* MgZnSSe (space group R3m, no. 160): hybrid DFT (HSE06) calculated VBM–CBM gap 2.73 eV
* C$_{18}$H$_{22}$P$_2$O$_4$ (space group P-1, no. 2): DFT (LDA) calculated VBM–CBM gap 3.25 eV